First-principles data

A (11-20)-oriented surface of AuLaAs (P3m1) (d_slab = 4.4 Å) was studied in DFT (PBEsol) (remark: doubtful), where its density of states within about 0.2 eV of the Fermi level equals 0.670 states/eV per atom. VAu7Cu8 (Fmmm) (close pair) was studied in PBEsol+DMFT, where its largest lasting moment of a d shell in the paramagnet equals 0.700 μB and its largest instantaneous moment of a d shell equals 2.055 μB. A (11-20)-oriented surface of HgCd4S2Se3 (R3m) (d_slab = 6.4 Å) was studied in r2SCAN meta-GGA, where its mean distance to the nearest neighbour equals 2.542 Å, its distance between the film's outermost nuclei equals 4.804 Å and its shortest distance between two atoms equals 2.470 Å. Pd3Pt (I4/mmm) was studied in HSE06 hybrid DFT, where its density of states within about 0.4 eV of the Fermi level equals 1.255 states/eV per atom. Within MS0, a neutral Mg_In center in In2Mg3Ca3 (P-62m) (24 atoms per supercell, pure elements as reference) (remark: doubtful: it includes the strain energy of another functional's geometry) is found to have a formation energy of 0.9 eV. A (001)-oriented surface of Al2CoHf (Cmcm) (d_slab = 16.5 Å) was studied in r2SCAN meta-GGA, where its surface energy equals 2.2 J/m2. Rh5Mo3 (Amm2) was studied in r2SCAN meta-GGA, where its lattice constant a equals 4.371 Å, its lattice constant b equals 5.453 Å and its lattice constant c equals 9.560 Å. Na2CsH2F (Immm) was studied in MS1 (remark: doubtful: it includes the strain energy of another functional's geometry), where its formation energy equals -1.1 eV/atom.